DFT results

La6AgAl (I4/mmm) was studied in DFT-r2SCAN, where its absorption cross section per unit volume of a small sphere in water from 400 to 700 nm equals 16 μm²/μm³ and its absorption cross section per unit volume of a small sphere in water from 700 to 1350 nm equals 3.4 μm²/μm³.

Within r2SCAN+rVV10, ScBr3 (R-3) is found to have a shear modulus μ of 9.9 GPa, a Young's modulus of elasticity of 24.7 GPa, a Poisson ratio (ν) of 0.25, a ρ of 3.95 g/cm3, a bulk modulus of 15.3 GPa and an elastic anisotropy (universal index) of 1.3. As measured, ScBr3 (R-3) has a density of 3.914 g/cm³.

DyPt3B (P4mm) was studied in DFT-r2SCAN, where its ⟨q_Bader⟩(Dy) equals 1.82 e, its ⟨q_Bader⟩(Pt) equals -0.73 e and its ⟨q_Bader⟩(B) equals 0.38 e.

Within DFT-r2SCAN, BaSnSi2O6 (Cmcm) is found to have a silicon 3p occupation number per atom of 0.9, a centre of gravity of the occupied Si 3p states with respect to the top of the valence band of -5.62 eV, an oxygen 2p occupation number per atom of 5.2 and a centre of gravity of the occupied O 2p states with respect to the top of the valence band of -3.69 eV.

YMgCuAu (F-43m) was studied in DFT-r2SCAN, where its average QTAIM atomic volume of Y equals 15.0 Å³, its average QTAIM atomic volume of Mg equals 6.6 Å³, its average QTAIM atomic volume of Cu equals 23.3 Å³ and its average QTAIM atomic volume of Au equals 32.7 Å³.

Within DFT-r2SCAN, Mn2CoSn3 (Cmmm) is found to have a formation energy of -0.04 eV per atom.

Sr2Bi (I4/mmm) was studied in r2SCAN+rVV10, where its average QTAIM atomic volume of Sr equals 24.4 Å³ and its average QTAIM atomic volume of Bi equals 62.6 Å³.

Bi2SeI (R-3m) was studied in r2SCAN+rVV10, where its Fermi-level DOS including spin-orbit effects equals 0.05 per eV per atom.

Rb2TiSi6O15 (Cc) was studied in r2SCAN shifted to the HSE06 gap, where its principal refractive index at 589 nm (6° from a) equals 1.61, its refractive index n_b at 589 nm equals 1.62 and its refractive index at 589 nm for light polarized nearly perpendicular to the ab plane equals 1.62.

Within r2SCAN+U, Ag3Cu4F12 (C2/m) is found to have a partial DOS of Ag 4d states at E_F per eV and Ag atom of 2.37, a partial DOS of Cu 3d states at E_F per eV and Cu atom of 0.047 and a partial DOS of F 2p states at E_F per eV and F atom of 0.28.

Within r2SCAN+U, Sr2Fe(PO4)3 (C2/c) is found to have a maximum local spin magnetic moment μ_spin within a sphere of 4.04 μ_B and a total energy of the lowest non-AM ordering minus that of the lowest AM ordering of -2.8 meV per magnetic atom.

Sc8CS3 (R-3m) was studied in DFT-r2SCAN, where its scandium 3d occupation number per atom equals 1.9, its Sc 3d-band center vs. E_F (occupied states) equals -2.02 eV, its carbon 2p occupation number per atom equals 3.5, its C 2p-band center vs. E_F (occupied states) equals -2.96 eV, its sulfur 3p occupation number per atom equals 4.7 and its S 3p-band center vs. E_F (occupied states) equals -5.50 eV.

Y4C2TeS (P-6m2) was studied in DFT-r2SCAN (remark: metallic, and in good metals electrons carry most of the heat), where its bulk modulus divided by modulus of rigidity equals 1.51, its longitudinal sound velocity v_L equals 5.91 km s⁻¹, its transverse speed of sound equals 3.50 km s⁻¹, its average sound velocity equals 3.88 km s⁻¹, its Debye temperature (Θ_D) equals 420 K and its minimum lattice contribution to the thermal conductivity equals 0.95 W/(m K).

Within DFT-r2SCAN, NaCrAsO (Pmma) is found to have a magnetization of 0.35 T and a spin polarization at the Fermi level of 88 %.

Within DFT-r2SCAN, Cu3Ag (P4/nmm) is found to have a color coordinate L* of 87, a color coordinate a* of 2, a color parameter b* of 6 and a C* value in CIELAB color space of 7.

La3CuGeS7 (P63) was studied in DFT-r2SCAN, where its bulk modulus divided by modulus of rigidity equals 1.90, its longitudinal sound velocity v_L equals 4.83 km s⁻¹, its transverse speed of sound equals 2.69 km s⁻¹, its average sound velocity equals 2.99 km s⁻¹, its Debye temperature (Θ_D) equals 314 K and its minimum lattice contribution to the thermal conductivity equals 0.70 W/(m K).